Simulation summary

Crystal & Space group & System & Method & Result & expt. \\
\hline
MgNiZn2 & F-43m & - & DFT (r2SCAN) & calculated density 6.50 g/cc; E_coh per atom 2.44 eV per atom; density of states at the Fermi energy 0.347 per eV per atom & - \\
YCu5S4 & C2/c & non-spin-polarized & DFT (PBE) & cell volume per atom 17.2 A^3/atom & - \\
Tl2PbBr4 & I-42d & - & r²SCAN+rVV10 & net magnetic moment μ 0.00 μB/atom & - \\
NaYZn2Se4 & R-3m & - & r²SCAN+rVV10 & computed VBM–CBM gap 1.83 eV & - \\
GdScBe2Si2 & P-6m2 & - & DFT (r2SCAN) & net magnetic moment μ 1.27 μB/atom & - \\
Tl2SnS3 & P2_1/m & - & G0W0 with spin-orbit coupling & computed VBM–CBM gap 1.29 eV & Tl2SnS3 (C2/m): band gap = 1.44 eV (indirect) \\
Hf2Zr3N6 & C2/m & temperature: 2400 & PET-MAD, by classical dynamics at 300 K & coefficient of linear thermal expansion (CLTE) at 300 K from MD simulations using a universal machine-learning potential 8.4 ×10⁻⁶ K⁻¹ & - \\
LaPdAuSnGe & P4/nmm & - & DFT (r2SCAN) & net magnetic moment μ 0.00 μB/atom & - \\
InSnGeTe & P-3m1 & - & DFT (r2SCAN) & calculated density 5.43 g/cc; decomposition energy (negative if stable) 13 meV atom⁻¹; E_coh per atom 3.18 eV per atom & - \\
Li6Sc3Si5 & Immm & - & DFT (PBE) & calculated density 2.33 g/cc; decomposition energy (negative if stable) 124 meV atom⁻¹; E_coh per atom 3.59 eV per atom; density of states at the Fermi energy 0.35 per eV per atom & - \\
Ca7Y2O10 & P-1 & - & DFT (r2SCAN) & formation enthalpy -3.33 eV per atom & - \\
MnFeIr4 & P4/mmm & - & DFT (PBE) & formation enthalpy -0.13 eV per atom & - \\
Mg2TiPt3 & P4/mmm & - & DFT (r2SCAN) & calculated density 12.19 g/cc; E_coh per atom 5.13 eV per atom; density of states at the Fermi energy 0.36 per eV per atom & - \\
BaSrCu5O8 & Pmmm & - & DFT (r2SCAN) & largest site-resolved magnetic moment 0.54 Bohr magnetons; magnetization 0.00 T & - \\
Fe4Sb3S5 & P1 & - & DFT (PBE) & calculated density 6.40 g/cc; decomposition energy (negative if stable) 69 meV atom⁻¹; E_coh per atom 3.92 eV per atom; density of states at the Fermi energy 0.52 per eV per atom & - \\
CoBe2 & Cmcm & - & DFT (r2SCAN) & cell volume per atom 8.3 A^3/atom & - \\